Calculated properties

When TiZrSi₂ (Pmn2₁) is calculated with DFT (LDA), the atomic volume is 15.6 Å³/atom.
We ran r2SCAN+D4 on a (112̄0) slab of AlGa₄Sb₅ (R3m) (8.7 Å film) and found that its E_vac − E_CBM is 3.98 eV.
We ran DFT (PBEsol) on a (112̄0) slab of SnZnCTe (R3m) (5.6 Å film) and found that its mean nearest-neighbor separation is 2.122 Å, its height difference between the highest and lowest nuclei in the film is 4.569 Å and its smallest interatomic separation is 1.372 Å.
We ran PET-OMAD-S (machine-learned potential) on Al10As2Sb3P5 (Pm) and found that its E_f is -0.36 eV per atom.